Computed values

PBE run on Mg2CdZnTe4 in P3m1, No. 156, zinc-site vanadium, on 1 of 4 sublattice sites (remark: doubtful) finished: net spin moment of the cell = 3 μB, largest spin moment on one atom = 2.408 μB
PBEsol run on ordered Hg0.5Zn0.5O in R3m, No. 160, oxygen-site nitrogen (N_O) (4-fold site), x_N = 7.14% (remark: doubtful) finished: net spin moment of the cell = 0.464 μB, largest spin moment on one atom = 0.070 μB
HSE06 run on Ti2NbVO8 in P1, No. 1, titanium-site zirconium (Zr_Ti) (site 2 of 2), on 1 of 6 sublattice sites (remark: doubtful) finished: net spin moment of the cell = 6 μB
PBEsol run on ZnBi2Se4, selenium-site arsenic (As_Se) (next to 3 Zn) in a sheet, x_As = 25% (remark: doubtful) finished: net spin moment of the cell = 0.153 μB, largest spin moment on one atom = 0.022 μB
HSE06 run on MgGeN2 in R3m, C substituting for N (next to 1 Ge), 1 in 32 (remark: doubtful) finished: net spin moment of the cell = 3 μB
PBEsol run on Li3Bi in P63/mmc, No. 194, neutral bismuth vacancy (V_Bi), cell size N_atoms = 24 (remark: doubtful: the moment doesn't fit the electron count, so bands are partly filled on this k-mesh) finished: net spin moment of the cell = 0.776 μB, largest spin moment on one atom = 0.006 μB
PBEsol run on GaB4N5 in R3m, No. 160, nitrogen-site carbon (C_N) (site 1 of 5), x_C = 6.67% (remark: doubtful) finished: net spin moment of the cell = 0.120 μB, largest spin moment on one atom = 0.029 μB
PBE+D3(BJ) run on CdTe in P3m1, No. 156, tellurium-site bismuth (Bi_Te), on 1 of 18 sublattice sites (remark: doubtful) finished: net spin moment of the cell = 0.500 μB, largest spin moment on one atom = 0.230 μB
PBEsol run on SiO2 in P6322, No. 182, silicon-site boron (B_Si), on 1 of 12 sublattice sites finished: net spin moment of the cell = 1.002 μB
B3LYP run on TiSiC2 in P3m1, No. 156, carbon-site arsenic (As_C) (next to 1 Si and 3 Ti), 1 in every 16, with -1.5% equibiaxial strain parallel to (0001) in the ordered crystal's frame (remark: doubtful) finished: net spin moment of the cell = 0.500 μB, largest spin moment on one atom = 0.116 μB
TPSS run on t-HfO2, oxygen-site fluorine (F_O), x_F = 25% (remark: doubtful) finished: net spin moment of the cell = 0.939 μB, largest spin moment on one atom = 0.584 μB
PBE run on ZnCr2O4 in I41/amd, No. 141, neutral oxygen vacancy (V_O), cell size N_atoms = 28 finished: net spin moment of the cell = 0.001 μB, largest spin moment on one atom = 2.791 μB